Simulation summary

Calculations on interstitial N in 4H-SiC (P6₃mc) (in its lowest form at each charge) with DD-r²SCAN (remark: not checked against measurements) yield a relaxation volume (charge +1, Fermi level at the valence band top) of 10.3 Å³, a relaxation volume (charge +1, Fermi level at the conduction band bottom) of 10.8 Å³, a slope of the formation energy with tensile biaxial strain in the (001) plane (charge +1, Fermi level at the valence band top) of -327 meV/%, a slope of the formation energy with tensile strain under uniaxial stress along [100] (charge +1, Fermi level at the valence band top, minimum over orientations) of -176 meV/% and a slope of the formation energy with tensile strain under uniaxial stress along [100] (charge +1, Fermi level at the valence band top, maximum over orientations) of -39 meV/%. With RPBE, we obtain for a Ti-on-Si antisite defect in C54 TiSi₂ (Fddd) (remark: not checked against measurements) a relaxation volume of 5.9 Å³, a slope of the formation energy with tensile biaxial strain in the (001) plane of -27 meV/% and a slope of the formation energy with tensile strain under uniaxial stress along [100] of -22 meV/%. With r2SCAN meta-GGA, we obtain for a substitutional Ga impurity in Ru (P6₃/mmc) a relaxation volume (216-site supercell) of 1.0 Å³, a distance from the defect atom to the nearest Ru atom of 2.67 Å and a Bader charge of the Ga defect atom of 0.43 e. Calculations on a missing N atom in GaN (in its lowest form at each charge) with DD-r²SCAN (remark: not checked against measurements) yield a relaxation volume (charge 0) of -1.7 Å³, a slope of the formation energy with tensile biaxial strain in the (001) plane (charge 0) of 56 meV/%, a slope of the formation energy with tensile strain under uniaxial stress along [100] (charge 0, minimum over orientations) of -5 meV/% and a slope of the formation energy with tensile strain under uniaxial stress along [100] (charge 0, maximum over orientations) of 68 meV/%.